Simulation summary

GGA-PBEsol gives the band of the Si-N stretch of N bonded to three Al and Si (mixed with the skeletal bend at Al bonded to four N; one mode per cell) at the reacting site after the step SiMe3(NMe2) → SiMe3* + NMe2* on bare AlN(10-10) (computational cell 0.9 nm² in area) (remark: not checked against measurements; the product may have lower forms; rough, from few k-points) a per-cell infrared absorption intensity summed over x and y in the surface plane of 2.9 km/mol.
r2SCAN-D4//ωB97X-D3(BJ) gives the gas-phase ligand exchange SiH3N(CH3)2 + Al(CH3)3 → SiH3CH3 + Al(N(CH3)2)(CH3)2 (remark: not checked against measurements) a ΔH of reaction at 298 K of -52.4 kJ/mol.
LAK on r2SCAN geometries gives an O atom (bonded to 1 In and 3 Zn; 3.18 Å from the defect) at an O vacancy (charge +2; the missing O was bonded to 2 In and 2 Zn; nearest metals Zn at 2.0 Å, In at 2.4 Å, In at 2.4 Å, Zn at 3.0 Å and Ga at 3.4 Å) in amorphous In-Ga-Zn oxide (In:Ga:Zn = 1:1:2) (remark: such values missed their lab check; a learned potential made the glass; includes a lasting rearrangement of the glass) a NQCC C_Q for ¹⁷O of 2.26 MHz.
LAK on r2SCAN geometries gives an O atom (bonded to 3 In and 1 Zn at 2.02 to 2.28 Å) in amorphous oxide with a metal composition of In:Ga:Zn = 3:1:2 (defect-free quenched configuration #6) (remark: such values missed their lab check; a learned potential made the glass) a NQCC C_Q for ¹⁷O of -1.85 MHz.
r²SCAN predicts that monoclinic (P21/c) ZrO2 with Ge on 12.5% of the cation sites, with the dopants clustered on neighbouring sites (stress-free, Zr28Ge4O64 cell) (remark: not checked against measurements; the monoclinic phase is strongly distorted) has a total energy difference with respect to the polar Pca2_1 polymorph of -18.6 meV per formula unit.
RPBE on rescaled r2SCAN geometries predicts that interstitial F in Ti2N (space group P42/mnm) (most stable site, F next to 6 Ti and 2 N, F taken from HF with release of H2) (remark: not checked against measurements) has an energy of solution ΔE_sol (ZPE not included) of 0.65 eV and a solution energy including r2SCAN zero-point energy of 0.59 eV.
ωB97M-V//ωB97X-D3(BJ) gives the gas-phase reaction BaI2⁻ → BaI + I⁻ (remark: not checked against measurements) a dissociation energy at 0 K of 1.99 eV.
r2SCAN+rVV10 predicts that the reaction Li* + F* + Ga(NMe2)3(g) → Li(NMe2)* + GaF(NMe2)2(g) at a top Li atom (originally bonded to 5 F) on LiF(100) (1.18 nm² cell) (remark: not checked against measurements) has an energy change on ligand uptake of 2.25 eV.
B2GP-PLYP-D3(BJ)//ωB97X-D3(BJ) gives the gas-phase ion-pair formation e⁻ + RhFCl2 → RhCl2⁺ + F⁻ + e⁻ (remark: not checked against measurements; a ground state's spin is unsure) a thermochemical threshold at 0 K of 9.47 eV.
r2SCAN+rVV10 gives GaN(0001) after 3.8 HF per nm² adsorb on a surface having three Ga–OH and one Ga–H2O per four top-layer Ga atoms (periodic surface cell, 1.05 nm² in area) (remark: a rebuilt layer, which a real surface needn't reach; the polar slab has an unscreened field; the starting surface has a lower form) a number of back bonds broken in the simulation cell of 3.
transition-state theory on rev-vdW-DF2//r2SCAN+rVV10 gives the reaction Hf(OtBu)4 → C16H35HfO4* + H* (by C-H scission; Hf(OtBu)4 = tetrakis(tert-butoxo)hafnium) at a full inhibitor layer of 3-hexyne (bound by hexyne → C6H9* + ½ H2; 3.2 per nm²), less one molecule per cell, on bare (0001) face of ruthenium (10 Pa gas pressure, 1.57 nm² cell) (remark: not checked against measurements; with estimated vibrations) an Arrhenius activation energy referenced to the adsorbed state at 250 °C of 1.38 eV, a decadic logarithm of the rate coefficient in s⁻¹ for reaction out of the adsorbed state at 250 °C of -1.9, a log10 k_r (reverse reaction, k_r in s⁻¹) at 250 °C of 5.6 and a log10 of the fraction of impinging molecules that react at 250 °C of -16.8.
LDA gives perovskite BaTiO3 with 2 Ga substituting for Ti and 1 O vacancy per 8 formula units (lowest arrangement found, stress-free, space group P4mm, pseudocubic axes a ≤ b ≤ c, single domain at 0 K and fixed strain) (remark: the same calculation in r2SCAN+rVV10 missed its lab check; the cell is polar, so this may be a frozen ferroelectric's response) a large-signal ε_r (E ∥ b, ±1 MV/cm) of 98.6, a P(1 MV/cm) − P(0) along b of 8.64 μC/cm² and a stored energy density U under an electric field of 1 MV/cm along b of 3.59 J/cm³.
RPBE//rev-vdW-DF2 gives SiCl4* → SiCl3* + Cl* on Si-terminated HfSi(210) (b < c < a) (remark: the saddle is mainly another motion than the bond's breaking) an apparent activation barrier, referenced to the gas-phase reactant of 0.64 eV.
one-shot HSE06 on r2SCAN+rVV10 orbitals and geometries predicts that a free-standing (011) film of 8 cation layers cut from polar orthorhombic (Pca21) Hf0.5Zr0.5O2 (polar axis c, Hf and Zr in alternate planes, at -1.5% biaxial strain, with 1 × (OH⁻ added on the positive face and H⁺ added on the negative face) per 36 Å² cell) (remark: this method missed its lab check; sensitive to the arrangement of H; the k-mesh can miss a band edge) has an ionization energy (IE) from the bulk VBM at the face with positive polarization charge of 7.99 eV and an ionisation energy I from bulk E_v at the surface with negative bound charge of 7.07 eV.
PBE0-D3(BJ)//ωB97X-D3(BJ) gives gaseous RuO(OH)2 (name: dihydroxooxoruthenium) (remark: not checked against measurements) a VDE (anion) of 2.08 eV.
r2SCAN-D4//ωB97X-D3(BJ) predicts that dissociative ionization of gaseous IrO2Cl into IrO2 + Cl⁺ + 2 e⁻ by electron impact (remark: not checked against measurements) has a thermochemical threshold at 0 K of 16.80 eV.
PBE0-D3(BJ)/SMD//B3LYP-D4 predicts that Ge–H bond oxidation in GeH2(GeH3)-H (germanium cluster model) by aqueous H2O2 (oxidation by a one-step mechanism, 1 mol dm⁻³ etchant, 3 explicit water molecules added) (remark: this method missed its lab check) has a ΔG(separated reactants → reactant complex) at 25 °C of 27.8 kJ/mol, a G(TS) − G(separated reactants) at 25 °C for the step that forms Ge–O and H–O, breaks Ge–H and O–O and transfers 4 H of 131.0 kJ/mol and a free energy of the product complex with respect to the isolated reactants at 25 °C of -336.3 kJ/mol.
HSE06 predicts that w-GaN:B with B at 2.08% of cation sites (cell and ions relaxed to zero stress, one Ga47BN48 SQS cell, single ferroelectric domain) (remark: the same calculation in r2SCAN+rVV10 missed its lab check) has a d33 of 2.5 pm/V, a d31 of -1.3 pm/V, a d15 of -2.8 pm/V and a thin-film piezoelectric coefficient d33,f along c, substrate-clamped of 1.85 pm/V.
ωB97X-D3(BJ) predicts that gaseous HfCl3(Me-amd)⁻ (doublet, anion of: trichloro(N,N'-dimethylacetamidinato)hafnium) has a ∠(Cl–Hf–N)_max of 145 degrees and a bond angle ∠(N–Hf–N) of 65 degrees.
PBE0-D3(BJ) on r2SCAN+rVV10 geometries gives the reaction Si-C + HF → Si-F + H-C of one molecule with one Si-C bond in organosilicate glass (SiCOH) with CH2 as a quarter of its bridges (modelled as Si32C16O48H32) (mean over 3 typical bonds) (remark: barely checked against measurements; the glass is a bond-switching model; probably about 0.2 eV too low, to judge by coupled cluster on molecules) a reaction barrier measured from the free molecule and the empty glass of 1.68 eV and an activation energy relative to the molecule's lowest-energy state next to the bond of 2.14 eV.
PBE0-D3(BJ)//ωB97X-D3(BJ) gives the gas-phase dissociation BMe3(NH3) → BMe3 + NH3 (remark: not checked against measurements) a bond dissociation energy (BDE) at 0 K of 0.57 eV.
ωB97X-D3(BJ) predicts that the gas-phase protolysis Ir(MeCp)(cod) + HI → Ir(cod)I + MeCpH (MeCpH: 1-methylcyclopentadiene, cod: 1,5-cyclooctadiene) has a d(Ir-C) for the reacting bond of reactant 1 of 2.20 Å, an Ir–C Mayer bond order in the first reactant (reacting bond) of 1.95, a Hirshfeld charge of Ir in the first reactant of 0.19 e, a length of the reacting H–I bond in the second reactant of 1.61 Å and a Mayer bond order (MBO) of the reactive H–I bond in the second reactant of 0.99.
r²SCAN gives Mg on Zn's site next to interstitial H in wurtzite ZnO (space group P63mc) (charge +1) (remark: such values missed their lab check) an initial-state shift in O 1s core-electron binding energy (ΔCEBE) from its perfect-crystal value, for a single atom 0.9 Å from the defect center of 1.56 eV, an O 1s binding-energy shift from the defect-free crystal in the initial-state approximation (average of 2 atoms 2.5 Å from the defect center) of 0.11 eV, an initial-state ΔE_B(O 1s), defective minus perfect crystal, for a single atom 2.8 Å from the defect centre (lower signed value of 2 site types there) of 0.09 eV, an O 1s BE shift vs. defect-free bulk in the initial-state approximation (single atom 2.8 Å from the defect centre, higher-valued of 2 environments at this distance) of 0.55 eV, an O 1s binding-energy shift from the defect-free crystal in the initial-state approximation (average of 2 atoms 3.5 Å from the defect center) of 0.58 eV and an O 1s binding-energy shift from the defect-free crystal in the initial-state approximation (average of 2 atoms 4.0 Å from the defect center) of 0.40 eV.
r²SCAN predicts that the γ-line for a rigid shift of 1/2[1-11] on the (110) plane of CoAl (cobalt aluminide) (space group Pm-3m) (remark: not checked against measurements) has an unstable stacking fault energy γ_usf with in-plane relaxation also allowed of 1493 mJ/m² and a fraction of the full slip at which the generalized stacking fault energy peaks, also relaxed laterally of 0.5.
PBE0-D3(BJ)//ωB97X-D3(BJ) gives the gas-phase dissociative electron attachment e⁻ + MoO2ClBr → MoO2Cl + Br⁻ (remark: not checked against measurements) a thermochemical threshold at 0 K of 0.35 eV.
transition-state theory on ωB97M-V//r2SCAN+rVV10 gives the reaction C2H5O* → C2H4 + O* + H* at a full inhibitor layer of ethanol (bound by EtOH + OH* → C2H5O* + H2O; 3.4 per nm²) on amorphous WO3 with 4.1 OH/nm² (model of the native oxide on W) (1.46 nm² of surface per supercell) (remark: r2SCAN+rVV10 missed its lab check on layers' densities and losses; a lower path may exist; may be too low, as electrons probably enter the slab's coarsely sampled conduction band; one patch of a glass that a learned potential made; the loss may only thin the layer; with estimated vibrations) a log₁₀ of the net reaction rate per surface site (s⁻¹) at 150 °C, side reactions ignored of -9.5, a log₁₀ of the net reaction rate per surface site (s⁻¹) at 250 °C, side reactions ignored of -5.2, a log₁₀ of the net reaction rate per surface site (s⁻¹) at 350 °C, side reactions ignored of -2.2 and a log₁₀ of the net reaction rate per surface site (s⁻¹) at 450 °C, side reactions ignored of 0.0.
HSE06 ΔSCF on r2SCAN+rVV10 geometries predicts that a C atom (in C3H7Cl2Si; bonded to 2 H, C and Si) of the adsorbed product of the step O-H* + Si(nPr)Cl3 → O-Si(nPr)Cl2* + HCl on (0001)-oriented α-Al2O3 with its surface hydroxylated to 15.3 bridging OH per nm² (adsorbed at an areal density of 0.73/nm²) (remark: not checked against measurements; the product may have lower forms) has a core-level C 1s binding-energy shift (relative to C bonded to 2 H, C and Si in gaseous Si(nPr)Cl3) of -2.24 eV.
transition-state theory on ωB97M-V//r2SCAN+rVV10 gives the reaction B2H6 → B2H5* + H* (opening one of the surface's Si-Si bonds) on dimerized Si(100)-(2×1) surface saturated with one H atom per dimer atom (10 Pa gas pressure, 1.18 nm² cell) (remark: r2SCAN+rVV10 missed its lab check on sticking probabilities; a lower path may exist; with estimated vibrations) a log₁₀ of the net reaction rate per surface site (s⁻¹) at 150 °C, side reactions ignored of -34.8, a log₁₀ of the net reaction rate per surface site (s⁻¹) at 250 °C, side reactions ignored of -27.7, a log₁₀ of the net reaction rate per surface site (s⁻¹) at 350 °C, side reactions ignored of -22.8 and a log₁₀ of the net reaction rate per surface site (s⁻¹) at 450 °C, side reactions ignored of -19.3.
r2SCAN on r2SCAN+rVV10 geometries predicts that intact adsorbed Al(NMe2)3 on β-Si3N4(0001) with 6.0 NH2 and 6.0 NH per nm² (coverage 0.67 per nm²) has a ΔE_vac relative to the adsorbate-free surface of 0.93 eV.
r2SCAN ΔSCF on r2SCAN+rVV10 geometries gives an O atom (bonded to C, and to Hf of the surface) of intact adsorbed hexafluoroacetylacetone (enol) on clean (-111) face of HfO2 in the monoclinic phase (adsorbed at an areal density of 0.76/nm²) (remark: not checked against measurements; at best metastable, as a reacted form is lower) a core-level O 1s binding-energy shift (relative to O bonded to C in gaseous Hhfac) of -2.05 eV, an initial-state part of the O 1s shift (relative to O bonded to C in gaseous Hhfac) of -0.84 eV and a final-state (screening) part of the O 1s shift (relative to O bonded to C in gaseous Hhfac) of -1.21 eV.
PBE0-D3(BJ) gives the gas-phase reaction Si2H6 + H2O → SiH2(SiH3)(OH) + H2 a transition-state imaginary wavenumber (magnitude) of 1184 cm-1, a breaking O-H bond length in the transition state of 1.114 Å, a breaking Si-H bond length in the transition state of 1.779 Å, a forming H-H bond length in the transition state of 1.162 Å and a length of the incipient Si-O bond at the first-order saddle point of 1.872 Å.
r²SCAN predicts that an O atom (bonded to 3 Ga; 3.02 Å from the defect) at an O vacancy holding one H (charge +1; as H on metal; the missing O was bonded to 2 In and 1 Ga; nearest metals Ga at 1.5 Å, In at 2.2 Å, In at 2.7 Å, Ga at 3.5 Å and Ga at 3.6 Å) in a-InGaZnO4 model prepared by cooling at 270 K/ps (remark: not checked against measurements; a learned potential made the glass; without the cell's charged background, about 0.2 eV higher per unit of positive charge; with the core hole its sign may differ) has an initial-state O 1s binding energy relative to the average for oxygen in the defect-free film of 0.57 eV and an initial-state O 1s core-level binding energy shift relative to the same atom in the defect-free structure of -0.34 eV.